fluorite-type SrCl2
functional: PBE+D2
formation energy: -2.6 eV per atom
expt.: formation enthalpy -829 kJ/mol (298 K)

MnHgSSe (space group #156)
functional: PBE
remark: doubtful: it includes the strain energy of another functional's geometry
formation energy: -0.3 eV per atom